First-principles data

[r2SCAN+rVV10] free-standing Hf0.5Zr0.5O2 slab (parent phase: tetragonal P42/nmc, orientation: (101), cation layers: 3), indexed with a = 3.6 Å, b = 3.6 Å, c = 5.2 Å, alternating Hf/Zr layers, no adsorbates (remark: not checked against measurements; it may have no barrier to the lower form; only metastable): vertical distance from cation layer 1 to cation layer 2, counted from the face where the vacuum level is higher = 2.890 angstrom, vertical distance from cation layer 2 to cation layer 3, counted from the face where the vacuum level is higher = 2.886 angstrom
[r2SCAN+rVV10] a free-standing (010) film of 6 cation layers cut from monoclinic (P21/c) ZrO2, with 1 × (O replaced by 2 F) on each face per 27 Å² cell (remark: not checked against measurements): interlayer spacing between cation layers 1 and 2 (numbered from the surface, averaged over both faces) = 2.617 angstrom, interlayer spacing between cation layers 2 and 3 (numbered from the surface, averaged over both faces) = 2.628 angstrom, interlayer spacing between cation layers 3 and 4 (numbered from the surface, averaged over both faces) = 2.614 angstrom
[r2SCAN+rVV10] unsupported (001) nanosheet comprising 5 cationic layers of m-HfO2 (P21/c), bare surfaces (remark: not checked against measurements): interlayer spacing between cation layers 1 and 2 (numbered from the surface, averaged over both faces) = 2.633 angstrom, interlayer spacing between cation layers 2 and 3 (numbered from the surface, averaged over both faces) = 2.629 angstrom
[r2SCAN+rVV10] (001)-oriented freestanding β-Ga2O3 (C2/m) film 6 cation layers thick, indexed on a 12.2 × 3.0 × 5.8 Å cell, 2×1 cell, with 1 × (O replaced by 2 Cl) on each face per 37 Å² cell (remark: not checked against measurements): interlayer spacing between cation layers 1 and 2 (numbered from the surface, averaged over both faces) = 2.715 angstrom, interlayer spacing between cation layers 2 and 3 (numbered from the surface, averaged over both faces) = 2.930 angstrom, interlayer spacing between cation layers 3 and 4 (numbered from the surface, averaged over both faces) = 2.712 angstrom
[r2SCAN+rVV10] isolated Al2O3(001) slab of 6 cation layers built from the θ phase (C2/m), 1 H2O adsorbed per side per 34 Å², (2×1) surface unit cell, indices of the 11.8 × 2.9 × 5.6 Å bulk cell (remark: not checked against measurements): interlayer spacing between cation layers 1 and 2 (numbered from the surface, averaged over both faces) = 2.617 angstrom, interlayer spacing between cation layers 2 and 3 (numbered from the surface, averaged over both faces) = 2.840 angstrom, interlayer spacing between cation layers 3 and 4 (numbered from the surface, averaged over both faces) = 2.606 angstrom
[r2SCAN+rVV10] a free-standing (101) film of 4 cation layers cut from anatase (I41/amd) TiO2, 2×1 cell, with 1 NH3 taken up on each face per 39 Å² cell (remark: not checked against measurements; sensitive to the arrangement of H): vertical distance from cation layer 1 to cation layer 2, counted from the face where the vacuum level is higher = 3.517 angstrom, vertical distance from cation layer 2 to cation layer 3, counted from the face where the vacuum level is higher = 3.493 angstrom, vertical distance from cation layer 3 to cation layer 4, counted from the face where the vacuum level is higher = 3.516 angstrom
[r2SCAN+rVV10] (0001)-cut slab of B4 (wurtzite, P63mc) AlN with 6 cationic layers and vacuum on both sides, 2×2 slab, positive and negative faces covered with NH2⁻ and H⁺, respectively, at 2 per 33 Å² each (remark: not checked against measurements): separation of cation layers 1 and 2 (layer 1 at the face with positive polarization charge) = 2.384 angstrom, separation of cation layers 2 and 3 (layer 1 at the face with positive polarization charge) = 2.458 angstrom, separation of cation layers 3 and 4 (layer 1 at the face with positive polarization charge) = 2.433 angstrom, separation of cation layers 4 and 5 (layer 1 at the face with positive polarization charge) = 2.438 angstrom, separation of cation layers 5 and 6 (layer 1 at the face with positive polarization charge) = 2.416 angstrom
[r2SCAN+rVV10] freestanding (110) film of cubic-phase CeO2 (fluorite, space group Fm-3m) with a thickness of 8 cation layers, after adsorption of 1 H2O per 42 Å² on each of the two surfaces (remark: not checked against measurements; sensitive to the arrangement of H): vertical distance from cation layer 1 to cation layer 2, counted from the face where the vacuum level is higher = 1.810 angstrom, vertical distance from cation layer 2 to cation layer 3, counted from the face where the vacuum level is higher = 1.970 angstrom, vertical distance from cation layer 3 to cation layer 4, counted from the face where the vacuum level is higher = 1.896 angstrom, vertical distance from cation layer 4 to cation layer 5, counted from the face where the vacuum level is higher = 1.937 angstrom, vertical distance from cation layer 5 to cation layer 6, counted from the face where the vacuum level is higher = 1.896 angstrom, vertical distance from cation layer 6 to cation layer 7, counted from the face where the vacuum level is higher = 1.971 angstrom
[r2SCAN+rVV10] (10-10)-cut slab of B4 (wurtzite, P63mc) ZnO with 6 cationic layers and vacuum on both sides, (2×1) cell, 2 NH3(ads)/34 Å² on each side (remark: not checked against measurements): interlayer spacing between cation layers 1 and 2 (numbered from the surface, averaged over both faces) = 2.824 angstrom, interlayer spacing between cation layers 2 and 3 (numbered from the surface, averaged over both faces) = 2.800 angstrom, interlayer spacing between cation layers 3 and 4 (numbered from the surface, averaged over both faces) = 2.797 angstrom